{"formula": "gas-phase ion-pair formation e⁻ + TeH(OtBu) → Te(OtBu)⁺ + H⁻ + e⁻", "xc": "CCSD(T)//ωB97X-D3(BJ)", "remark": "not checked against measurements", "thermochemical threshold energy at 0 K [eV]": 9.82}